Computed values

Formula	Space group	Method	Result
monoclinic HgAl2Se2Te2	#5	HSE06 hybrid DFT	calculated bandgap energy 1.9 eV
rhombohedral Rh3Cu	#166	GGA-PBEsol	K_0 257 GPa